Calculated properties

Formula & Functional & Remark & Topmost occupied level with respect to the bulk VBM [eV] & Lowest unoccupied state relative to the bulk CB minimum [eV] \\
\hline
Σ53 (720)[001] symmetric tilt grain boundary in diamond-cubic Si & DFT-r2SCAN & from thin grains and few k-points, so it can be tenths of an eV off & -0.16 & -0.03 \\